First-principles data

compound  space group  case  theory  remark  result
GaP doped with Mg to 1×10¹³ cm⁻³ at a strain of +0.42%  -  -  effective-mass theory with HSE06 parameters and dopant level  -  E_b 45.4 meV
BaY2MgO5  Immm, orthorhombic  (100) surface plane  r2SCAN  -  surface energy γ 1.32 J/m²
InP, doped with 10^15.4 cm⁻³ Mg, grown at 850 °C with anion share 0.7  -  -  VASP (PBEsol with hybrid band edges)  in holes, at the solubility limit  log10 of the doping limit in cm⁻³ 17.84
ScTiN2  Fd-3m, cubic  -  r2SCAN  -  E_f -2.07 eV per atom